DFT results

| compound | symmetry | case | method | remark | surface energy [J/m^2] |
|---|---|---|---|---|---|
| tetragonal SrSm2S2F4(001) | #129 | - | r2SCAN | - | 0.24 |
| monoclinic LaRh3B2(001) | #12 | - | r2SCAN | - | 1.36 |
| L12 Pt3Pb(111) | - | - | PBE | - | 0.90 |
| hexagonal CsRb2BN2(10-10) | #194 | another cut | r2SCAN+rVV10 | may be polar | 0.50 |